{"compound": "monoclinic InGa3TeSe2S", "space_group": "Cm", "method": "r2SCAN+D3(BJ)", "formation energy [eV/atom]": -0.6}
{"compound": "trigonal Be8Se7O", "space_group": "P3m1", "method": "HSE06+BSE", "refractive index at 589 nm with excitons": 2.587}
{"compound": "tetragonal GdSnN", "space_group": "P4/nmm", "method": "GGA-PBEsol", "lattice constant a [Å]": 4.050, "lattice constant c [Å]": 7.756, "density [g/cm³]": 7.571, "mean distance to the nearest neighbour [Å]": 2.535, "shortest distance from Sn to its first shell of neighbours [Å]": 3.127, "longest distance from Sn to its first shell of neighbours [Å]": 3.127}
{"compound": "rhombohedral Na2SrGeCl6", "space_group": "R3", "method": "evGW0@PBEsol", "theoretical band gap [eV]": 6.3}
{"compound": "Sn2Pb2SSe2Te", "space_group": "Pmm2", "method": "r²SCAN", "density [g/cm³]": 6.718, "mean distance to the nearest neighbour [Å]": 2.911, "lattice constant a [Å]": 4.284, "lattice constant b [Å]": 6.177, "lattice constant c [Å]": 9.054, "mean distance from Pb to its 6 nearest neighbours [Å]": 3.112}
{"compound": "CuC2NH2Br", "space_group": "P-1", "system": "+2.4% biaxial strain in the (010) plane", "method": "rVV10", "lowest optical phonon at the zone centre (negative if imaginary) [cm⁻¹]": 30.27}
{"compound": "monoclinic CaAsPN4", "space_group": "Cc", "method": "r2SCAN+D4", "mean electronic relative permittivity": 4.484, "long-wavelength refractive index (mean over directions)": 2.117}
{"compound": "In4As2NP", "space_group": "Cm", "system": "at 0.5 GPa", "method": "PET-MAD-S 1.6 (machine-learned potential)", "volume [Å³/atom]": 24}
{"compound": "tetragonal CdZnSn2Bi4", "space_group": "I-4", "system": "at 4.5 GPa", "method": "PET-OMat-S (machine-learned potential)", "remark": "without LO-TO splitting", "highest zone-center phonon [cm-1]": 186}
{"compound": "cubic W6IrNi", "space_group": "Pm-3", "method": "rev-vdW-DF2", "formation energy [eV/atom]": 0.1}
{"compound": "tetragonal CaSnS2", "space_group": "P4/mmm", "method": "GGA-PBEsol", "volume [Å³/atom]": 23}
{"compound": "monoclinic La2C2N4ClF", "space_group": "Pm", "method": "GGA-PBEsol", "formation energy [eV/atom]": -1.5}
{"compound": "tetragonal Au2ZnSnTe4", "space_group": "I-42m", "method": "r²SCAN", "density [g/cm³]": 7.154, "mean distance to the nearest neighbour [Å]": 2.709, "lattice constant a [Å]": 6.301, "lattice constant c [Å]": 12.72, "mean distance from the Au site to its 4 nearest neighbours [Å]": 2.722}
{"compound": "tetragonal Mg5Sc3", "space_group": "I4/mmm", "method": "rev-vdW-DF2", "formation energy [eV/atom]": 0.0}
{"compound": "trigonal In2PBi", "space_group": "P3m1", "method": "PET-MAD-S 1.6 (machine-learned potential)", "formation energy [eV/atom]": -0.1}
{"compound": "rhombohedral BeHg2Zn2Te5", "space_group": "R3m", "method": "HSE", "theoretical smallest direct gap [eV]": 0.917, "hole mass (harmonic mean over directions) [m_e]": 0.207}
{"compound": "tetragonal Sr4Sb2O", "space_group": "I4mm", "system": "+1.2% biaxial strain in the (001) plane", "method": "r²SCAN", "volume [Å³/atom]": 31}
{"compound": "orthorhombic Se", "space_group": "Cmcm", "method": "rVV10", "lowest optical phonon at the zone centre (negative if imaginary) [cm⁻¹]": 30.59}
{"compound": "LaY5Cl6", "space_group": "Cm", "method": "LDA", "remark": "doubtful: it includes the strain energy of another functional's geometry", "energy of mixing from YCl and LaCl in the R-3m structure [meV/atom]": 2.394}
{"compound": "tetragonal RbKNa2S2", "space_group": "P4mm", "method": "DSH", "theoretical band gap [eV]": 4.7}
{"compound": "cubic NaLaOsH6", "space_group": "F-43m", "method": "PET-MAD-S 1.6 (machine-learned potential)", "formation energy [eV/atom]": -0.6}
{"compound": "orthorhombic SrScAgTe3", "space_group": "Cmcm", "method": "r²SCAN", "remark": "doubtful", "mean electronic relative permittivity": 9.425, "long-wavelength refractive index (mean over directions)": 3.070}
{"compound": "tetragonal NbRh2Zn", "space_group": "P4/mmm", "system": "on the lattice of MoRh2Zn", "method": "HISS", "density of states within about 0.2 eV of the Fermi level [states/eV per atom]": 0.549, "mean Fermi velocity [10⁵ m/s]": 6.998}
{"compound": "tetragonal Na2HOCl", "space_group": "P4mm", "method": "optB88-vdW", "remark": "doubtful", "hole mass (harmonic mean over directions) [m_e]": 1.899}
{"compound": "tetragonal FePtNi", "space_group": "I4mm", "system": "+0.8% biaxial strain in the (110) plane", "method": "PET-OMat-S (machine-learned potential)", "energy relative to the unstrained cell [meV/atom]": 1.160, "mean in-plane stress, positive in tension [GPa]": 1.717}
{"compound": "tetragonal LaCuOTe", "space_group": "P4/nmm", "method": "r²SCAN", "remark": "without LO-TO splitting", "highest zone-center phonon [cm-1]": 409}
{"compound": "rhombohedral MgAgBr3", "space_group": "R-3", "method": "r²SCAN", "remark": "without LO-TO splitting", "highest zone-center phonon [cm-1]": 260}
{"compound": "orthorhombic TiAg2", "space_group": "Cmcm", "method": "PBEsol+SOC", "remark": "not the ground state; doubtful: it includes the strain energy of another functional's geometry", "energy relative to the P4/nmm structure [meV/atom]": 39.36}
{"compound": "Ta3Al5", "space_group": "Cmmm", "method": "r²SCAN", "lattice constant a [Å]": 8.102, "lattice constant b [Å]": 8.408, "lattice constant c [Å]": 3.801, "density [g/cm³]": 8.694, "mean distance to the nearest neighbour [Å]": 2.757}
{"compound": "Li2MgZnSb2", "space_group": "P-4m2", "method": "mBJ", "remark": "doubtful", "electron effective mass [m_e]": 0.21}
{"compound": "rhombohedral CaSc2SnO6", "space_group": "R3", "method": "GGA-PBEsol", "lowest optical phonon at the zone centre (negative if imaginary) [cm⁻¹]": 168.3, "mean electronic relative permittivity": 4.436, "long-wavelength refractive index (mean over directions)": 2.106, "birefringence (extraordinary less ordinary index)": -0.072}
{"compound": "rhombohedral BaCuZnAl", "space_group": "R3m", "method": "HSE", "lowest optical phonon at the zone centre (negative if imaginary) [cm⁻¹]": 59.11}